Simulation summary

* CuNdO2 (I41/amd), in the unit cell of NaNdO2: PBE avg. NN distance r_NN 2.368 Å, avg. NN distance at the Cu site (4 neighbors) 2.413 Å
* ZnPb3O4 (I4mm): MACE-MPA-0+D3(BJ) (machine-learned potential) heat of formation -1.2 eV/atom